Computed values

RbKZnSn (P21/m), +2.4% biaxial strain in the (001) plane; PBEsol (remark: without LO-TO splitting); top zone-centre optical mode: 233 cm⁻¹